Computed values

crystal	space group	functional	colour CIELAB (L*)	colour CIELAB (a*)	colour CIELAB (b*)	colour CIELAB (C*)
tetragonal MgVPd2 intermetallic	P4/mmm, tetragonal	DFT (r2SCAN)	83	-1	4	4
tetragonal ZrNbMo intermetallic	I4mm, tetragonal	DFT (r2SCAN)	82	0.00	2	2